Simulation summary

Calculations on the point defect Sn_Hf in m-HfO₂ (charge -2, no free-carrier scattering, 1e20 defects/cm³, averaged over directions) with HSE06 (partly with r2SCAN force constants) + T-matrix and Boltzmann transport (remark: the same calculation in r2SCAN missed its lab check on dopants that give free carriers; the defect's scattering is probably a little low; the host's anharmonic force constants fit less well than usual) yield a lattice thermal conductivity at 300 K with a boundary scattering length of 20 nm of 4.71 W/(m·K), a lattice thermal conductivity at 300 K with a boundary scattering length of 100 nm of 7.03 W/(m·K) and a lattice thermal conductivity at 300 K with a boundary scattering length of 1000 nm of 9.64 W/(m·K).

Calculations on an In atom (bonded to 5 O; 2.53 Å from the defect) at an O vacancy holding one H (charge +1; as H on metal; the missing O was bonded to 3 In and 1 Zn; nearest metals Zn at 1.8 Å, In at 2.1 Å, In at 2.5 Å, In at 2.6 Å and Zn at 3.6 Å) in non-crystalline In–Ga–Zn oxide with [In]:[Ga]:[Zn] = 3:1:2 with HSE06 on r2SCAN geometries (remark: such values missed their lab check, which had only other elements; a learned potential made the glass) yield a ¹¹⁵In quadrupole coupling C_Q (eQV_zz/h) of -169 MHz.

With rev-vdW-DF2, we obtain for SiBr2N(CH3)2 adsorbed on Si-terminated C54-TiSi2(111) a shortest N-Si distance (adsorbate N, surface Si) of 1.99 Å, a shortest Si-Ti distance (adsorbate Si, surface Ti) of 2.55 Å, a minimum Si-Si bond length between adsorbate and surface of 2.77 Å, a largest C-N bond length inside the adsorbate of 1.49 Å, a d_N–Si of the adsorbed species of 1.93 Å and a largest Si-Br bond length inside the adsorbate of 2.31 Å.

With GGA-PBEsol, we obtain for A15 Nb₃Bi (r2SCAN structure) a ballistic conductance per unit area across the (001) plane of 0.214 ×10¹⁵ S/m², a ballistic conductance per unit area across the (110) plane of 0.226 ×10¹⁵ S/m² and a ballistic conductance per unit area across the (111) plane of 0.235 ×10¹⁵ S/m².